crystal	space group	system	functional	E_strain [meV per atom]	average of the two in-plane principal stresses (tension taken as positive) [GPa]
ordered AlP0.75As0.25	R3m, no. 160	-1.5% biaxial strain in the (0001) plane	DFT (r2SCAN)	5.981	-3.081